Calculated properties

| Formula | Space group | System | Theory | Remark | Result |
|---|---|---|---|---|---|
| Ba$_{2}$Ta$_{2}$O$_{7}$ | Cmcm | - | HSE06 with spin-orbit coupling where it matters, at 300 K | - | density-of-states mass of the electrons in HSE06 1.70 mₑ |
| In2F3 | C2/m | - | HSE06 with spin-orbit coupling where it matters, at 300 K | - | density-of-states mass of the electrons in HSE06 0.57 mₑ |
| BiTa2O6F | Imma | - | HSE06 with spin-orbit coupling where it matters, at 300 K | - | density-of-states mass of the electrons in HSE06 0.79 mₑ |
| AgMg2GaTe4 | I-42m | - | HSE06 with spin-orbit coupling where it matters, at 300 K | - | density-of-states mass of the electrons in HSE06 0.18 mₑ |
| stannite Cu2CdSiTe4 | I-42m | - | HSE06 with spin-orbit coupling where it matters, at 300 K | - | density-of-states mass of the electrons in HSE06 0.42 mₑ |
| hexagonal MoTe$_{2}$ | - | - | HSE | - | density-of-states mass of the electrons in HSE06 1.74 mₑ; complexity factor of the electrons in HSE06 6; electron mass in HSE06, in the lightest direction 0.52 mₑ; electron mass in HSE06, in the heaviest direction 0.53 mₑ; least vertical distance from the electrons' band to the next, near its edge, in HSE06 0.06 eV; assured complexity factor of the electrons in HSE06 6 |
| Tl$_{2}$ZnSnS$_{4}$ | I$\bar{4}$2m | - | HSE06 with spin-orbit coupling where it matters, at 300 K | - | density-of-states mass of the electrons in HSE06 0.39 mₑ |
| Ag$_{2}$ReCl$_{6}$ | R$\bar{3}$ | - | HSE06 with spin-orbit coupling where it matters, at 300 K | without spin-orbit coupling | density-of-states mass of the electrons in HSE06 3.62 mₑ |
| MgGeO$_{3}$ ilmenite | - | - | HSE06 with spin-orbit coupling where it matters, at 300 K | - | density-of-states mass of the electrons in HSE06 0.36 mₑ |
| NdBi$_{2}$O$_{4}$Cl | P4/mmm | carriers: electrons | HSE06 with spin-orbit coupling where it matters, at 300 K | without spin-orbit coupling | density-of-states mass of the electrons in HSE06 0.31 mₑ |
| ZnHfN$_{2}$ | P3m1 | - | HSE06 with spin-orbit coupling where it matters, at 300 K | - | density-of-states mass of the electrons in HSE06 3.95 mₑ |
| AgCd$_{2}$InSe$_{4}$ | I$\bar{4}$2m | - | HSE06 with spin-orbit coupling where it matters, at 300 K | - | density-of-states mass of the electrons in HSE06 0.10 mₑ |
| Au$_{2}$GeO$_{3}$ | P2$_{1}$2$_{1}$2$_{1}$ | carriers: electrons | HSE06 with spin-orbit coupling where it matters, at 300 K | - | density-of-states mass of the electrons in HSE06 2.48 mₑ |
| tetradymite-type Bi$_{2}$Te$_{2}$Se | - | - | HSE06 with spin-orbit coupling where it matters, at 300 K | - | density-of-states mass of the electrons in HSE06 0.49 mₑ |
| KTlCl$_{4}$ | I4$_{1}$/a | - | HSE06 with spin-orbit coupling where it matters, at 300 K | - | density-of-states mass of the electrons in HSE06 0.66 mₑ |
| BaSi2-type BaGe$_{2}$ | - | - | HSE06 with spin-orbit coupling where it matters, at 300 K | - | density-of-states mass of the electrons in HSE06 0.83 mₑ |
| AgZn$_{2}$GaSe$_{4}$ | I$\bar{4}$2m | - | HSE06 with spin-orbit coupling where it matters, at 300 K | - | density-of-states mass of the electrons in HSE06 0.13 mₑ |
| Ag$_{2}$TcCl$_{6}$ | R$\bar{3}$ | - | HSE06 with spin-orbit coupling where it matters, at 300 K | without spin-orbit coupling | density-of-states mass of the electrons in HSE06 4.89 mₑ |
| HgIn$_{2}$O$_{4}$ | Fd$\bar{3}$m | - | HSE06 with spin-orbit coupling where it matters, at 300 K | - | density-of-states mass of the electrons in HSE06 0.18 mₑ |
| MgIn$_{2}$GeN$_{4}$ | I$\bar{4}$2m | - | HSE06 with spin-orbit coupling where it matters, at 300 K | - | density-of-states mass of the electrons in HSE06 0.17 mₑ |
| BaAg$_{2}$SiS$_{4}$ | I$\bar{4}$2m | - | HSE06 with spin-orbit coupling where it matters, at 300 K | - | density-of-states mass of the electrons in HSE06 0.26 mₑ |